First-principles data

We ran r2SCAN on the neutral iridium self-interstitial (Ir_i) in Sr3IrN3 (space group P63/m) (28-atom cell) and found that its displacement d_max of the most displaced host atom is 0.827 Å. We ran r2SCAN on the neutral zinc self-interstitial (Zn_i) in Sr4Zn3Ge (space group Pmm2) (32-atom cell) and found that its displacement d_max of the most displaced host atom is 0.482 Å. We ran r2SCAN on the neutral molybdenum self-interstitial (Mo_i) in CaMo6Te6 (space group P-6) (26-atom cell) and found that its displacement d_max of the most displaced host atom is 0.156 Å. We ran r2SCAN on the neutral magnesium self-interstitial (Mg_i) in SrMgAl3 (space group I-4m2) (45-atom cell) and found that its displacement d_max of the most displaced host atom is 0.876 Å. We ran r2SCAN on the neutral nickel self-interstitial (Ni_i) in Cu2NiSiO5 (space group C2/m) (36-atom cell) and found that its displacement d_max of the most displaced host atom is 2.656 Å. We ran r2SCAN on the neutral yttrium self-interstitial (Y_i) in YPtSi (space group Pnma) (24-atom cell) and found that its displacement d_max of the most displaced host atom is 0.688 Å. We ran r2SCAN on the neutral hydrogen interstitial (H_i) in RuIrO4 (space group I41md) (24-atom cell) and found that its displacement d_max of the most displaced host atom is 0.279 Å. When a neutral In interstitial in Sr9In3O2 (space group P-3m1) (28-atom cell) is calculated with r2SCAN, the displacement d_max of the most displaced host atom is 0.296 Å.